Calculated properties

the aqueous cleavage of the Si-O bond of SiF-O at a corner of the cube Si8O12, whose other corners bear H (a cluster model of SiO2) by acid hydrolysis with H3O⁺ (3 further explicit waters, etchant at 1 mol/L, associative path) was studied in r2SCAN-D4/SMD//B3LYP-D4 (remark: this method missed its lab check; probably too high, as the hydronium must stay beside the bond), where its activation free energy at 25 °C (largest rise from the reactants or any earlier minimum) equals 102.3 kJ mol⁻¹ and its log₁₀(k_TST/s⁻¹) per bond (25 °C, [etchant] = 1 M) equals -5.1.

AlAs (F-43m) with Be on 3.12% of the Al sites (6.8×10²⁰ cm⁻³) (periodic array of neutral dopants, at the undoped r2SCAN lattice, no spin-orbit coupling) was studied in LAK on r2SCAN geometries (remark: the same calculation in HSE06 missed its lab check), where its hole optical effective mass equals 0.569 m0 and its unscreened plasma frequency equals 1.29 eV.

Zinc diffusion via vacancies in TaN (No. 189) (on Ta's site, paired with a vacancy of Ta) was studied in RPBE on r2SCAN geometries (remark: the same calculation in r2SCAN missed its lab check; may not be converged with the cell's size), where its activation energy for diffusion with a frozen-in vacancy concentration equals 3.83 eV.

Within r2SCAN+rVV10, the band of the antisymmetric N-H stretch of weakly hydrogen-bonded NH2 bonded to Hf and Si (the lower in wavenumber of 2 such; one mode per cell) at the reacting site after the step N-HfCl2(NH2)* + NH3 → N-HfCl(NH2)2* + HCl (earlier: HfCl4 binds at N-H and loses Cl as HCl, then NH3 replaces the grafted group's Cl with NH2, releasing HCl) on β-Si3N4(0001) with 6.0 NH2 and 6.0 NH per nm² (1.5 nm² cell) (remark: not checked against measurements; the product may have lower forms) is found to have an IR band intensity per simulation cell (electric field along the surface normal) of 11 km/mol.

Within HSE06-D3(BJ)//r2SCAN+rVV10, the etch step *OH + *OH → *O + H2O(g) (H2O forming from OH and a neighbouring OH; once the site has reacted with 2 HF) on clean rutile SnO2(110) surface (1.29 nm² cell) (remark: not checked against measurements; a better way to the gas may need less; sensitive to the slab's thickness; the initial surface may have a lower form) is found to have a max(E_later − E_earlier) over all pairs of states on the reaction pathway, desorption included of 3.57 eV.

Within r2SCAN on HSE06 geometries, zirconium replacing yttrium adjacent to an interstitial hydrogen atom (Zr_Y–H_i) in cubic Y2O3 (No. 206) (charge -1, spin 1/2, on the Y site with 6 O at a mean 2.28 Å, about C1 symmetry, nucleus: O with 1 Zr at 2.17 Å and 3 Y at 2.25 to 2.32 Å, 2.17 Å from the atom with the most spin) is found to have a ¹⁷O quadrupolar coupling constant C_Q of -0.83 MHz and a spin-up minus spin-down electron count in the atom's Voronoi cell of 0.055 electrons.

Within r2SCAN on r2SCAN+rVV10 geometries, a surface Hf atom (bonded to 6 O, and to O of the adsorbate; 1.4 Å below the adsorbate-free surface's top heavy atom; one of 3 alike) beside intact adsorbed dicobalt hexacarbonyl tert-butylacetylene on clean (-111)-oriented monoclinic HfO2 surface (coverage 0.76 per nm²) (remark: at best metastable, as a reacted form is lower; less sure, as electrons probably drifted into a level that the hole pulls down) is found to have a Bader charge of Hf with the core hole (hole charge included) of 2.79 e.

Within PBEsol ΔSCF on r2SCAN+rVV10 geometries, a Si atom (in C3H9Si; bonded to 3 C, and to F of the surface) of reacted SiMe3Cl (split into C3H9Si (on F) and Cl (on Zn)) on fluorinated wurtzite ZnO(10-10) (F coverage 11.9 nm⁻²) (coverage 0.75 per nm²) (remark: not checked against measurements; the surface is metastable, as it has a lower form; other products may be lower) is found to have a shift of the silicon 2p3/2 binding energy from that of silicon bonded to 3 C and one Cl in trimethylsilyl chloride vapour of 0.17 eV.

Within r2SCAN+rVV10, the reaction GaCl3(g) → GaCl2* + Cl* (dissociative adsorption; GaCl2 goes to the Sb atom and Cl to the Ga atom) at two bonded surface atoms (bare Ga and bare Sb) on clean GaSb(110) (1.58 nm² cell) is found to have a difference in zero-point energy between the transition state and the adsorbed state of -0.01 eV, a ZPE correction to the apparent activation barrier, measured from the separated reactants of 0.01 eV, a ZPE contribution to the adsorption energy of the precursor state before reaction of 0.02 eV and a ZPE(product) − ZPE(separated reactants) of 0.01 eV.

Within DFT (PBEsol), an interstitial cobalt atom (Co_i) in 3C-SiC (charge -1) is found to have a d(Co–C) for the 4 closest C atoms of 1.99 Å, a stretching force constant between cobalt and each of its 4 nearest carbon atoms of 10.0 eV/Å², a d(Co–Si) for the 6 closest Si atoms of 2.24 Å and a stretching force constant between cobalt and each of its 6 nearest silicon atoms of 4.9 eV/Å².

a shorted capacitor of tetragonal (P4mm) BaTiO3 (001) between Ru(0001) electrodes (11 cation planes thick, ending in TiO2, hcp Ru strained to fit the film, abrupt single-domain model) was studied in r2SCAN+rVV10 (remark: not checked against measurements; carriers spilled into the film in r2SCAN+rVV10, so barriers and fields reflect a pinned band edge, not the interface), where its E_⊥ in the film (normal to the film plane, negative if opposing P) equals -1.6 MV/cm.

Within a collision-limit estimate on CCSD(T)//PBE0-D3(BJ) with Lindemann falloff, the gas-phase reaction CH2CCHNH2 → CHCCHNH2 + H (remark: not checked against measurements) is found to have a log10 of the upper-bound first-order rate constant (s⁻¹) at 300 °C under 100 Pa of N2 of -15.4.

Within HSE06 on r2SCAN+rVV10 geometries, a SrTiO3/SrHfO3 superlattice (perovskite structure, (001) orientation) (3 and 1 cation planes in turn, stress-free, space group Pc) (remark: not checked against measurements; its symmetry isn't settled) is found to have a computed electronic band gap of 3.7 eV.

Within ωB97X-D3(BJ), the reactant complex of the gas-phase ligand exchange Rh(C2H4)2(acac) + AlCl3 → Rh(C2H4)2Cl + Al(acac)Cl2 (singlet; acac: acetylacetonate) is found to have a d(Al–O) for the bond formed by the reaction of 1.82 Å and an aluminum-oxygen bond order from Mayer analysis for the bond that the reaction forms of 0.65.

nitrogen on the oxygen site near the interface of a-HfO2 on a-InGaZn4O7 (0.8 Å into the amorphous InGaZn4O7 from interface 2, at a site bonded to 1 Hf + 1 In + 2 Zn, Fermi level at the VBM of amorphous InGaZn4O7, against N2 molecules and O2 molecules) was studied in HSE06 hybrid DFT (remark: one site in one model; not checked against measurements), where its ΔE_f, charge state 0 equals 4.81 eV and its ΔE_f, charge state -1 equals 6.34 eV.

Within DD-r2SCAN, a vacancy of Ga next to interstitial H in β-Ga2O3 (C2/m) (on the Ga site with 4 O neighbours at a mean 1.84 Å, net spin 1 μB at charge -1 and 0 μB at charge -2, in a metastable form at charge -2) (remark: the host also self-traps holes; from an extrapolated curve; such barriers missed their lab check, and real ones can be far lower) is found to have a classical barrier for hole capture at charge state -2 (configuration-coordinate diagram) of 0.69 eV.

Within B3LYP-D4/C-PCM, the first intermediate in the aqueous cleavage of the Si-H bond of SiH2(OH)-H by OH⁻ (3 further explicit waters, etchant at 1 mol/L, associative path; at this point: adduct) is found to have an interatomic distance r(Si-H) for the bond to the departing group of 1.495 Å.

Beryllium replacing aluminum adjacent to titanium replacing aluminum (Be_Al–Ti_Al) in 2H-AlN (charge -1, spin 1/2, about Cs symmetry, nucleus: Al with 4 N at 1.85 to 1.92 Å, 3.07 Å from the atom with the most spin, mean of 2 alike) was studied in HSE06 hybrid DFT, where its ²⁷Al C_Q equals 3.78 MHz, its EFG asymmetry (V_xx − V_yy)/V_zz equals 0.38, its spin-up minus spin-down electron count in the atom's Voronoi cell equals 0.003 electrons and its atomic p spin population ρ_p (PAW sphere) equals 0.001 electrons.

Within ωB97M-V/SMD//B3LYP-D4, the aqueous cleavage of the In-O bond of In(OH)2(H2O)-OGa(OH)2(H2O) (a cluster model of an oxide of In, Ga, Zn or Sn, such as IGZO or ITO) by H2O2 (keeping its O-O bond) (3 further explicit waters, etchant at 1 mol/L, a path on which the metal first binds the new group) (remark: this method missed its lab check; includes the metal's uptake of water; the metal may hold too few waters; forms with a further bridge, which can be much lower, were left out) is found to have an electronic energy change from the isolated reactants to the product complex of -94.3 kJ mol⁻¹.

Within r2SCAN on HSE06 geometries, zinc replacing aluminum adjacent to an oxygen vacancy (Zn_Al–V_O) in α-Al2O3 (charge +2, spin 1/2, about C1 symmetry, nucleus: O with 4 Al at 1.86 to 1.98 Å, 5.9 Å from the atom with the most spin) (remark: in a test radical the isotropic part was over 25% off the all-electron value) is found to have an isotropic ¹⁷O HFCC of -6.03 MHz and an axial component of the ¹⁷O hyperfine tensor, (A∥ − A_iso)/2 of -5.71 MHz.

Within HSE06 on r2SCAN geometries, a Zn atom (bonded to 4 O; to 5 O without the defect; 2.15 Å from the defect) at an O vacancy with one H 2.3 Å away (charge -1; as H on metal; the missing O was bonded to 1 In and 3 Zn; the metals nearest to the vacant site are In at 1.9 Å, Zn at 2.0 Å, Zn at 2.2 Å, Zn at 2.2 Å and In at 3.0 Å) in a-InZnO (In:Zn = 1:1) (remark: such values missed their lab check; a learned potential made the glass; it may ionize in a larger cell; metals trap two of the electrons, and in HSE06 such forms are almost never as stable as charge +1; the sign means little, as η is near 1) is found to have a ⁶⁷Zn quadrupole coupling constant (C_Q) of -27.2 MHz.

Within r2SCAN meta-GGA, P on Si's site next to interstitial O in alpha-quartz SiO2 (P3221) (net spin 1 μB at charge 0 and 0 μB at charge -1, in a metastable form at charge 0) (remark: such energies were too low in their lab check) is found to have a classical (Franck-Condon) emission energy for radiative electron capture at charge 0 of 2.25 eV and a vertical photoionization energy for hole emission from charge state 0 of 4.35 eV.

(0001)-oriented wurtzite Al0.75Y0.25N between shorted (110)-oriented tungsten electrodes (8 cation planes thick, ordered alloy with zigzag chains of the rarer cation, bcc W strained to fit the film, single domain) was studied in PBEsol with a finer k-mesh on r2SCAN+rVV10 geometries (remark: the same calculation in HSE06 missed its lab check; the electrode is strained by up to 5.4%; an interface reacted), where its E_C − E_F at the interface that the polarisation points away from equals 0.49 eV, its E_C − E_F at the interface that the polarisation points towards equals 1.27 eV, its p-type Schottky barrier with polarisation pointing away from the interface equals 2.25 eV and its p-type Schottky barrier with polarisation pointing towards the interface equals 1.46 eV.

Rh_i in amorphous Ta2O5 (charge 0, mean over cells' lowest sites) was studied in r2SCAN meta-GGA (remark: a learned potential made the glass), where its Bader charge of Rh equals 0.36 e and its total magnetisation equals 1 μB.